PBEsol on r2SCAN geometries predicts that interstitial C (in the electrode's outer plane; nearest its centre are C at 0.0 Å, Mo at 2.0 Å and Mo at 2.0 Å) in a stack of metal-insulator-metal stack (amorphous Al<sub>2</sub>O<sub>3</sub>, Mo(110) electrodes, O excess of 6.2 atoms/nm²) (remark: atoms' shifts narrowly missed their lab check; one small model of the interface; the stack has a lower, rebuilt form; includes a wider rearrangement of the stack) has an initial-state Mo 3d binding-energy shift caused by the defect (one atom 3.8 Å from the defect's centre) of -0.05 eV.
r2SCAN predicts that a Zn atom (bonded to 4 O; 3.53 Å from the defect) at an O vacancy (charge 0; the missing O was bonded to 1 Ga and 2 Zn; nearest metals Ga at 1.5 Å, Zn at 1.6 Å, Zn at 1.7 Å, Zn at 3.5 Å and Zn at 3.6 Å) in amorphous Ga-Zn oxide (Ga:Zn = 1:1) (remark: such values missed their lab check; a learned potential made the glass) has a quadrupole coupling C_Q of ⁶⁷Zn of 29.0 MHz and a field-gradient asymmetry η of 0.69.
TASK gives an extra carbon atom in an interstitial position near the SiO<sub>2</sub>/SiC(1-100) boundary (4H polytype) (5.7 Å from interface 1 in the amorphous SiO<sub>2</sub> layer, with 1 O and 1 Si nearest neighbors at charge +2 versus 1 O and 2 Si at charge -2) (remark: one site in one model; a metastable level in HSE06; includes a wider rearrangement of the stack; its depth differs with its charge; the same calculation in HSE06 missed its lab check) a transition level above valence band of 4H-SiC (+2/+1) of 0.17 eV.
HSE06 on r2SCAN geometries gives an O atom (bonded to 2 In and 2 Ga at 1.92 to 2.39 Å) in amorphous In-Ga oxide (In:Ga = 1:1) (defect-free, quenched sample 8) (remark: such values missed their lab check; a learned potential made the glass) a quadrupole coupling C_Q of ¹⁷O of 2.96 MHz.